Simulation summary

With r²SCAN+rVV10 with HSE06 band edges, we obtain for R-3m RbLaO2(10-14) on I-42d CuBSe2(101) a barrier height for holes going from RbLaO2 to CuBSe2 of -1.28 eV and a barrier height for electrons going from CuBSe2 to RbLaO2 of 1.13 eV.